## Mo(110) with a (2×1) array of threefold-coordinated O adatoms at a coverage of 0.5 ML, reaction Hf(NEtMe)4 → Hf(NEtMe)3* + NEtMe* (Hf(NEtMe)4 = tetrakis(ethylmethylamido)hafnium), cell footprint 1.12 nm², gas pressure set to 10 Pa
transition-state theory on optB88-vdW//r2SCAN+rVV10 results
remark: r2SCAN+rVV10 missed its lab check on sticking probabilities; a lower path may exist; crowded by its periodic images
log10 of the rate constant from the adsorbed state in s⁻¹ at 250 °C: 10.0

## amorphous SiO₂ surface bearing 4.1 OH groups per nm², reaction O-H* + Ta(NtBu)(NMe2)3 → O-Ta(NHtBu)(NMe2)3* (Ta(NtBu)(NMe2)3 = (tert-butylimido)tris(dimethylamido)tantalum) at a full inhibitor layer of (dimethylamino)trimethylsilane (bound by SiMe3(NMe2) + H* → SiC3H9* + C2H7N; 2.8 per nm²), cell footprint 1.45 nm², gas pressure set to 10 Pa
transition-state theory on HSE06-D3(BJ)//r2SCAN+rVV10 results
remark: not checked against measurements; one patch of a glass that a learned potential made; the slab has a lower form; with estimated vibrations
log10 of the rate constant from the adsorbed state in s⁻¹ at 250 °C: -13.7

## clean Co(0001) surface, reaction [C4H7O]* + Ru(tmm)(CO)3 → [C4H7O]Ru(tmm)(CO)2* + CO (Ru(tmm)(CO)3 = tricarbonyl(trimethylenemethane)ruthenium) at a full inhibitor layer of butanal (bound by butanal → C4H7O* + ½ H2; 6.1 per nm²), cell footprint 1.47 nm², gas pressure set to 10 Pa
transition-state theory on optB88-vdW//r2SCAN+rVV10 results
remark: not checked against measurements; from a constrained structure, not a true saddle; with estimated vibrations
log10 of the rate constant from the adsorbed state in s⁻¹ at 250 °C: -46.8

## amorphous HfO2 with 6.7 OH per nm², reaction [C3H4F3S]* + Hf(NMe2)4 → NMe2* + [C3H4F3S]Hf(NMe2)3 (Hf(NMe2)4 = tetrakis(dimethylamido)hafnium) at a full inhibitor layer of CF3C2H4SH (bound by CF3C2H4SH + OH* → C3H4SF3* + H2O; 3.3 per nm²), 1.19 nm² cell, gas at 10 Pa
transition-state theory on ωB97M-V//r2SCAN+rVV10 results
remark: not checked against measurements; from a constrained structure, not a true saddle; one patch of a glass that a learned potential made; with estimated vibrations
log10 of the rate constant from the adsorbed state in s⁻¹ at 250 °C: -7.2

## pristine TiN(100), reaction Mo(CO)6 → Mo(CO)5* + CO* at a full inhibitor layer of butanal (bound by butanal → C4H7O* + ½ H2; 5.6 per nm²), cell footprint 1.78 nm², gas pressure set to 10 Pa
transition-state theory on rev-vdW-DF2//r2SCAN+rVV10 results
remark: not checked against measurements; from a constrained structure, not a true saddle; with estimated vibrations
log10 of the rate constant from the adsorbed state in s⁻¹ at 250 °C: -10.8

## clean Ru(0001) surface, reaction [C6H5FN]* + Ru(tmm)(CO)3 → [C6H5FN]Ru(tmm)(CO)2* + CO (Ru(tmm)(CO)3 = tricarbonyl(trimethylenemethane)ruthenium) at a full inhibitor layer of FC6H4NH2 (bound by FC6H4NH2 → C6H5NF* + ½ H2; 2.5 per nm²), less one molecule per cell,, cell footprint 1.57 nm², gas pressure set to 10 Pa
transition-state theory on optB88-vdW//r2SCAN+rVV10 results
remark: not checked against measurements; from a constrained structure, not a true saddle; with estimated vibrations
log10 of the rate constant from the adsorbed state in s⁻¹ at 250 °C: 3.6

## clean W(110) surface, reaction Hf(NEtMe)4 → Hf(NEtMe)3* + NEtMe* (Hf(NEtMe)4 = tetrakis(ethylmethylamido)hafnium) at a full inhibitor layer of butanethiol (bound by BuSH → C4H9S* + ½ H2; 6.1 per nm²), less one molecule per cell,, cell footprint 1.48 nm², gas pressure set to 10 Pa
transition-state theory on rev-vdW-DF2//r2SCAN+rVV10 results
remark: not checked against measurements; from a constrained structure, not a true saddle; the reference layer relaxed to a lower form; with estimated vibrations
log10 of the rate constant from the adsorbed state in s⁻¹ at 250 °C: -61.5

## amorphous Al₂O₃ surface bearing 7.2 OH groups per nm², reaction SiMe2(NMe2)2 → SiMe2(NMe2)* + NMe2* (with one of the surface's OH pulled off it and onto the Si in the product's settled form, so that the unit has no bond to the surface; SiMe2(NMe2)2 = bis(dimethylamino)dimethylsilane), cell footprint 1.11 nm², gas pressure set to 10 Pa
transition-state theory on rev-vdW-DF2//r2SCAN+rVV10 results
remark: this method missed its lab check on sticking probabilities; one patch of a glass that a learned potential made; other bonds change too; the saddle covers only part of the step; the slab has a lower form; with estimated vibrations
log10 of the rate constant from the adsorbed state in s⁻¹ at 250 °C: -4.6

## native oxide of molybdenum, modeled as amorphous MoO₃ with 4.1 OH per nm², reaction O-[C3H9Si]* + MoCl5 → O-MoCl4* + [C3H9Si]Cl at a full inhibitor layer of (dimethylamino)trimethylsilane (bound by SiMe3(NMe2) + H* → SiC3H9* + C2H7N; 2.7 per nm²), cell footprint 1.46 nm², gas pressure set to 10 Pa
transition-state theory on optB88-vdW//r2SCAN+rVV10 results
remark: not checked against measurements; an unconfirmed saddle; one patch of a glass that a learned potential made; with estimated vibrations
log10 of the rate constant from the adsorbed state in s⁻¹ at 400 °C: -7.6

## clean Cu(111) surface, reaction HfCp(OMe)3 → Hf(C5H5)(OMe)2* + OMe* (HfCp(OMe)3 = (cyclopentadienyl)trimethoxohafnium) at a full inhibitor layer of butanethiol (bound by BuSH → C4H9S* + ½ H2; 6.1 per nm²), cell footprint 1.48 nm², gas pressure set to 10 Pa
transition-state theory on rev-vdW-DF2//r2SCAN+rVV10 results
remark: not checked against measurements; a surface atom is drawn up, over an unknown barrier; from a constrained structure, not a true saddle; with estimated vibrations
log10 of the rate constant from the adsorbed state in s⁻¹ at 250 °C: -27.8

## amorphous Si3N4 with 4.3 NH2 and 4.3 NH per nm², reaction Si(NCO)4 → SiC4N4O4* (in which the surface's Si-N bond parts), 1.16 nm² cell, gas at 10 Pa
transition-state theory on optB88-vdW//r2SCAN+rVV10 results
remark: r2SCAN+rVV10 missed its lab check on sticking probabilities; its edge-sharing tetrahedra may be unusually reactive; one patch of a glass that a learned potential made; the adsorbed and transition states count from slightly different forms of the surface; the reference surface relaxed to a lower form; the slab has a lower form; the surface rearranged as it relaxed; with estimated vibrations
log10 of the rate constant from the adsorbed state in s⁻¹ at 250 °C: 3.9

## clean Pt(111) surface, reaction [C5H4N]* + MoO2Cl2 → Cl* + [C5H4N]MoO2Cl* at a full inhibitor layer of pyridine (bound by pyridine → C5H4N* + ½ H2; 4.2 per nm²), cell footprint 1.67 nm², gas pressure set to 10 Pa
transition-state theory on rev-vdW-DF2//r2SCAN+rVV10 results
remark: not checked against measurements; an unconfirmed saddle; the adsorbed precursor is ionized, so this holds only at about one per cell; with estimated vibrations
log10 of the rate constant from the adsorbed state in s⁻¹ at 400 °C: -2.2

## H-terminated Si₀.₅Ge₀.₅(100)-(2×1) (one H per dimer atom), reaction Ge-H* + MoCl5 → Ge-Cl* + MoHCl4, cell footprint 1.22 nm², gas pressure set to 10 Pa
transition-state theory on HSE06-D3(BJ)//r2SCAN+rVV10 results
remark: r2SCAN+rVV10 missed its lab check on sticking probabilities; one random arrangement of the alloy; with estimated vibrations
log10 of the rate constant from the adsorbed state in s⁻¹ at 250 °C: 6.2

## hydroxylated wurtzite ZnO(0001), with 5.6 bridging OH per nm², reaction O-[C3H9Si]* + Hf(NMe2)4 → O-Hf(NMe2)3* + [C3H9Si]NMe2 (Hf(NMe2)4 = tetrakis(dimethylamido)hafnium) at a full inhibitor layer of (dimethylamino)trimethylsilane (bound by SiMe3(NMe2) + H* → SiC3H9* + C2H7N; 2.8 per nm²), less one molecule per cell,, 1.44 nm² cell, gas at 10 Pa
transition-state theory on rev-vdW-DF2//r2SCAN+rVV10 results
remark: not checked against measurements; an unconfirmed saddle; the polar slab has an unscreened field; with estimated vibrations
log10 of the rate constant from the adsorbed state in s⁻¹ at 250 °C: -0.9

## wurtzite CoO(0001) with 5.7 bridging OH per nm² (a model of cobalt's native oxide), reaction O-H* + Hf(NMe2)4 → O-Hf(NMe2)3* + HNMe2 (Hf(NMe2)4 = tetrakis(dimethylamido)hafnium) at a full inhibitor layer of ethanol (bound by EtOH + OH* → C2H5O* + H2O; 5.7 per nm²), less one molecule per cell,, 1.40 nm² cell, gas at 10 Pa
transition-state theory on HSE06-D3(BJ)//r2SCAN+rVV10 results
remark: not checked against measurements; with estimated vibrations
log10 of the rate constant from the adsorbed state in s⁻¹ at 250 °C: -6.6

## disordered RuO2 layer on Ru(0001), with 3.8 OH per nm² (a model of ruthenium's native oxide), reaction O-[C3H9Si]* + Ru(EtCp)2 → O-Ru(EtCp)* + [C3H9Si]EtCp (Ru(EtCp)2 = bis(ethylcyclopentadienyl)ruthenium) at a full inhibitor layer of (dimethylamino)trimethylsilane (bound by SiMe3(NMe2) + H* → SiC3H9* + C2H7N; 2.5 per nm²), 1.57 nm² cell, gas at 10 Pa
transition-state theory on optB88-vdW//r2SCAN+rVV10 results
remark: not checked against measurements; from a constrained structure, not a true saddle; its electronic state is in doubt; one patch of a glass that a learned potential made; with estimated vibrations
log10 of the rate constant from the adsorbed state in s⁻¹ at 250 °C: -28.0